DFT results

Q: What does PET-OMAD-S (machine-learned potential) give for the (101) surface of RuRh4Al5 (P4/mmm) (8.7 Å film)?
A: The surface formation energy is 2.76 J/m2.

Task: estimate the MACE-MPA-0 (machine-learned potential) result for the (110) surface of inverse Heusler Fe2CoSi (F-43m) (7.8 Å film).
Answer: surface formation energy 2.17 J/m2

Q: What does DFT-HSE06 give for the (110) surface of ScTe (P4/nmm) (14.1 Å film) (remark: doubtful: it includes the strain energy of another functional's geometry)?
A: The surface formation energy is 0.36 J/m2.

Q: What does SevenNet-l3i5 (machine-learned potential) give for the (010) surface of Nb2TiC3 (C2/m) (9.3 Å film)?
A: The surface formation energy is 2.64 J/m2.

Task: estimate the r2SCAN+rVV10 result for the (10-10) surface plane of Ti-Ir-Ni-Ga compound Ti3Ir2NiGa3 (No. 189) (12.3 Å film).
Answer: surface formation energy 2.80 J/m2

Task: estimate the DFT-HSE06 result for the (010) surface of HgZn4S2Te3 (Cm) (4.1 Å film).
Answer: surface formation energy 0.17 J/m2

Task: estimate the DFT (LDA) result for the (100) surface plane of Ti-Sn compound Ti3Sn (No. 139) (6.0 Å film) (remark: doubtful: it includes the strain energy of another functional's geometry).
Answer: surface formation energy 1.92 J/m2

Q: What does DFT-r2SCAN give for the (110) surface plane of La-Ru-Au compound La4RuAu (No. 15) (13.9 Å film)?
A: The surface formation energy is 0.68 J/m2.

Task: estimate the SG4 result for Sr2Ba2P2O(100) (No. 139) (7.2 Å film) (remark: doubtful: it includes the strain energy of another functional's geometry).
Answer: surface formation energy 0.84 J/m2

Task: estimate the PET-OMat-S (machine-learned potential) result for the (100) surface plane of Ru-In compound RuIn3 (No. 136) (17.5 Å film).
Answer: surface formation energy 1.31 J/m2

Task: estimate the LAK result for CdK2SbH(100) (No. 11) (21.2 Å film) (remark: doubtful: it includes the strain energy of another functional's geometry).
Answer: surface formation energy 0.18 J/m2

Q: What does DFT-r2SCAN give for the (11-20) surface plane of indium gallium oxide (InGaO2) (No. 166) (7.5 Å film)?
A: The surface formation energy is 1.37 J/m2.

Q: What does HSE12s give for Zn2Cd3Se2Te3(100) (No. 44) (8.7 Å film) (remark: doubtful: it includes the strain energy of another functional's geometry)?
A: The surface formation energy is 0.24 J/m2.

Q: What does HSE12 give for the (101) surface of Sc5Pd4Au (P4/mmm) (12.8 Å film) (remark: doubtful: it includes the strain energy of another functional's geometry)?
A: The surface formation energy is 1.61 J/m2.

Task: estimate the r2SCAN+rVV10 result for the (001) surface plane of iron aluminum germanide (FeAlGe) (No. 129) (16.4 Å film).
Answer: surface formation energy 1.69 J/m2

Task: estimate the CHGNet 0.3.0 (machine-learned potential) result for the (100) surface plane of ruthenium tungsten oxide (RuWO5) (No. 51) (5.8 Å film).
Answer: surface formation energy 0.46 J/m2

Q: What does DFT-r2SCAN give for the (100) surface plane of tantalum niobium carbide (TaNb3C2) (No. 31) (4.6 Å film)?
A: The surface formation energy is 3.20 J/m2.

Q: What does DFT (LDA) give for the (100) surface plane of Y-Ni-Al compound YNi2Al2 (No. 139) (5.9 Å film) (remark: doubtful: it includes the strain energy of another functional's geometry)?
A: The surface formation energy is 1.81 J/m2.

Q: What does DFT-HSE06 give for the (100) surface plane of magnesium cadmium sulfide (MgCdS2) (No. 115) (10.2 Å film)?
A: The surface formation energy is 0.51 J/m2.

Task: estimate the PET-OMat-S (machine-learned potential) result for the (110) surface plane of Sc-Fe-Ir-Rh compound ScFeIrRh (No. 216) (4.4 Å film).
Answer: surface formation energy 1.44 J/m2

Q: What does PET-OMAD-S (machine-learned potential) give for the (010) surface plane of Pt-Ag-Zn compound Pt5AgZn6 (No. 65) (6.0 Å film)?
A: The surface formation energy is 1.59 J/m2.

Task: estimate the DFT-HSE06 result for the (110) surface of Co3Cu2Al8 (Cmmm) (19.6 Å film) (remark: doubtful: it includes the strain energy of another functional's geometry).
Answer: surface formation energy 1.50 J/m2

Q: What does DFT-PBEsol give for CaRbCO3F(11-20) (No. 187) (7.7 Å film)?
A: The surface formation energy is 0.44 J/m2.

Q: What does PET-OMAD-S (machine-learned potential) give for the (010) surface of V2Mo13 (P-1) (12.7 Å film)?
A: The surface formation energy is 3.19 J/m2.

Task: estimate the SOGGA result for the (001) surface of Sr2Ga3 (Cmcm) (10.8 Å film) (remark: doubtful: it includes the strain energy of another functional's geometry).
Answer: surface formation energy 0.94 J/m2

Q: What does HISS give for the (110) surface of Y5NiAu4 (P4/mmm) (9.9 Å film) (remark: doubtful: it includes the strain energy of another functional's geometry)?
A: The surface formation energy is 1.05 J/m2.

Q: What does DFT-PBEsol give for the (10-11) surface plane of Co-Pd compound CoPd (No. 166) (9.1 Å film)?
A: The surface formation energy is 1.89 J/m2.

Task: estimate the PET-OMat-S (machine-learned potential) result for the (0001) surface of Au2Ga2Sb (P63/mmc) (19.2 Å film).
Answer: surface formation energy 0.46 J/m2

Q: What does DFT-PBEsol give for the (110) surface of Mg4ScZn5 (P4/mmm) (6.9 Å film) (remark: doubtful: the cells may differ in a second way, such as a distortion that only some of them made, so their differences needn't come from the stated change)?
A: The surface formation energy is 0.96 J/m2.

Q: What does BEEF-vdW give for Al5P2As2Sb(010) (No. 8) (6.0 Å film) (remark: doubtful: it includes the strain energy of another functional's geometry)?
A: The surface formation energy is 0.82 J/m2.

Task: estimate the DFT-HSE06 result for the (100) surface plane of Ca-La-Pd compound CaLa2Pd2 (No. 127) (11.9 Å film) (remark: doubtful: it includes the strain energy of another functional's geometry).
Answer: surface formation energy 0.86 J/m2

Task: estimate the DFT-r2SCAN result for the (10-11) surface plane of Au-Cu compound Au6Cu7 (No. 166) (12.6 Å film).
Answer: surface formation energy 1.19 J/m2